Calculated properties

alpha-Al2O3 (space group R-3c), Ru on Al's site, charge +2, spin 3/2, about C3 symmetry, nucleus: Ru with 6 O at 1.89 to 1.96 Å, part of the defect and with the most spin by DD-PBE0 on HSE06 geometries (remark: not checked against measurements) → quadrupole coupling eQVzz/h of ¹⁰¹Ru 4.23 MHz